Computed values

| formula | method | normal stiffness Kn [GPa/nm] | interlayer shear stiffness [GPa/nm] | interlayer gap measured between outermost atom centers [Å] |
|---|---|---|---|---|
| NbCoTe₄ homobilayer | r2SCAN+rVV10 | 55.5 | 20.0 | 2.917 |